Calculations on gaseous WCl5(OH2) (name: aquapentachlorotungsten) with binary-encounter-Bethe (BEB) theory on G0W0 levels//ωB97X-D3(BJ) (remark: not checked against measurements) yield a kiz (Maxwellian, Te = 2 eV) of 5.9e-16 m³/s, a kiz (Maxwellian, Te = 3 eV) of 5.2e-15 m³/s, a kiz (Maxwellian, Te = 5 eV) of 3.5e-14 m³/s and a kiz (Maxwellian, Te = 10 eV) of 1.8e-13 m³/s.
With binary-encounter-Bethe (BEB) theory on Hartree-Fock orbitals with an ωB97M-V threshold, we obtain for gaseous RuOBr2 (name: dibromooxoruthenium) (remark: not checked against measurements; Hartree-Fock's electronic state differs from DFT's, so it's rougher; a ground state's spin is unsure) a kiz (Maxwellian, Te = 2 eV) of 2.9e-16 m³/s.
Calculations on gaseous Ge(NH2) (name: amidogermanium) with binary-encounter-Bethe (BEB) theory on G0W0 levels//ωB97X-D3(BJ) (remark: not checked against measurements) yield a kiz (Maxwellian, Te = 2 eV) of 9.5e-16 m³/s, a kiz (Maxwellian, Te = 3 eV) of 4.5e-15 m³/s, a kiz (Maxwellian, Te = 5 eV) of 1.9e-14 m³/s and a kiz (Maxwellian, Te = 10 eV) of 6.9e-14 m³/s.
With binary-encounter-Bethe (BEB) theory on Hartree-Fock orbitals with an ωB97M-V threshold, we obtain for gaseous RuH2 (name: ruthenium dihydride) (remark: not checked against measurements) a kiz (Maxwellian, Te = 2 eV) of 4.9e-16 m³/s, a kiz (Maxwellian, Te = 3 eV) of 3.1e-15 m³/s and a kiz (Maxwellian, Te = 5 eV) of 1.6e-14 m³/s.
With binary-encounter-Bethe (BEB) theory on G0W0 levels//ωB97X-D3(BJ), we obtain for gaseous BMe(OH) (name: hydroxo(methyl)boron) (remark: not checked against measurements) a kiz (Maxwellian, Te = 2 eV) of 2.9e-16 m³/s, a kiz (Maxwellian, Te = 3 eV) of 1.7e-15 m³/s, a kiz (Maxwellian, Te = 5 eV) of 9.8e-15 m³/s and a kiz (Maxwellian, Te = 10 eV) of 4.9e-14 m³/s.
With binary-encounter-Bethe (BEB) theory on G0W0 levels//ωB97X-D3(BJ), we obtain for gaseous Se(NMe2)2 (name: bis(dimethylamido)selenium) (remark: not checked against measurements) a kiz (Maxwellian, Te = 2 eV) of 9.6e-16 m³/s, a kiz (Maxwellian, Te = 3 eV) of 6.2e-15 m³/s, a kiz (Maxwellian, Te = 5 eV) of 3.4e-14 m³/s and a kiz (Maxwellian, Te = 10 eV) of 1.6e-13 m³/s.
Calculations on gaseous AsH(SiH3) (name: hydrido(silyl)arsenic) with binary-encounter-Bethe (BEB) theory on G0W0 levels//ωB97X-D3(BJ) (remark: not checked against measurements) yield a kiz (Maxwellian, Te = 2 eV) of 4.1e-16 m³/s, a kiz (Maxwellian, Te = 3 eV) of 3.1e-15 m³/s, a kiz (Maxwellian, Te = 5 eV) of 1.8e-14 m³/s and a kiz (Maxwellian, Te = 10 eV) of 8.2e-14 m³/s.
Calculations on gaseous Zn(NEtMe)2 (name: bis(ethylmethylamido)zinc) with binary-encounter-Bethe (BEB) theory on G0W0 levels//ωB97X-D3(BJ) (remark: not checked against measurements) yield a kiz (Maxwellian, Te = 2 eV) of 1e-15 m³/s, a kiz (Maxwellian, Te = 3 eV) of 6.5e-15 m³/s, a kiz (Maxwellian, Te = 5 eV) of 3.7e-14 m³/s and a kiz (Maxwellian, Te = 10 eV) of 1.8e-13 m³/s.
With binary-encounter-Bethe (BEB) theory on G0W0 levels//ωB97X-D3(BJ), we obtain for gaseous ICN (name: cyanogen iodide) (remark: not checked against measurements) a kiz (Maxwellian, Te = 2 eV) of 1.7e-16 m³/s, a kiz (Maxwellian, Te = 3 eV) of 1.5e-15 m³/s, a kiz (Maxwellian, Te = 5 eV) of 1.1e-14 m³/s and a kiz (Maxwellian, Te = 10 eV) of 5.6e-14 m³/s.
Calculations on gaseous GaF3(C2H4) (name: (ethylene)trifluorogallium) with binary-encounter-Bethe (BEB) theory on G0W0 levels//ωB97X-D3(BJ) (remark: not checked against measurements) yield a kiz (Maxwellian, Te = 2 eV) of 5.2e-17 m³/s, a kiz (Maxwellian, Te = 3 eV) of 7.4e-16 m³/s, a kiz (Maxwellian, Te = 5 eV) of 7.4e-15 m³/s and a kiz (Maxwellian, Te = 10 eV) of 5.3e-14 m³/s.
With binary-encounter-Bethe (BEB) theory on G0W0 levels//ωB97X-D3(BJ), we obtain for gaseous AuCl(N2) (name: chloro(dinitrogen)gold) (remark: not checked against measurements) a kiz (Maxwellian, Te = 2 eV) of 3.4e-16 m³/s, a kiz (Maxwellian, Te = 3 eV) of 2.8e-15 m³/s, a kiz (Maxwellian, Te = 5 eV) of 1.8e-14 m³/s and a kiz (Maxwellian, Te = 10 eV) of 9e-14 m³/s.
Calculations on gaseous SnCl4(NHMe2) (name: tetrachloro(dimethylamine)tin) with binary-encounter-Bethe (BEB) theory on G0W0 levels//ωB97X-D3(BJ) (remark: not checked against measurements) yield a kiz (Maxwellian, Te = 2 eV) of 4.7e-16 m³/s, a kiz (Maxwellian, Te = 3 eV) of 4.6e-15 m³/s, a kiz (Maxwellian, Te = 5 eV) of 3.3e-14 m³/s and a kiz (Maxwellian, Te = 10 eV) of 1.8e-13 m³/s.
Calculations on gaseous NbF5(NH3) (name: amminepentafluoroniobium) with binary-encounter-Bethe (BEB) theory on G0W0 levels//ωB97X-D3(BJ) (remark: not checked against measurements) yield a kiz (Maxwellian, Te = 2 eV) of 4.2e-17 m³/s, a kiz (Maxwellian, Te = 3 eV) of 6.8e-16 m³/s, a kiz (Maxwellian, Te = 5 eV) of 7.4e-15 m³/s and a kiz (Maxwellian, Te = 10 eV) of 5.7e-14 m³/s.